crystal, space group, functional, G_VRH [GPa], isotropic Young's modulus in the Voigt–Reuss–Hill (VRH) scheme [GPa], elastic stiffness constant C11 [GPa], elastic stiffness constant C12 [GPa], elastic stiffness constant C13 [GPa], elastic stiffness constant C33 [GPa]
HgZnS2, P3m1, PET-MAD-S 1.6+D3(BJ) (machine-learned potential), 19.77, 53.87, 87.37, 50.85, 48.02, 126.8